Simulation summary

| Compound | Symmetry | System | Functional | Energy relative to the unstrained cell [meV/atom] | Uniaxial stress, positive in tension [GPa] |
|---|---|---|---|---|---|
| GeSiC2 | P-6m2, no. 187 | +0.5% [1-100] uniaxial strain | r2SCAN+D3(BJ) | 0.499 | 2.236 |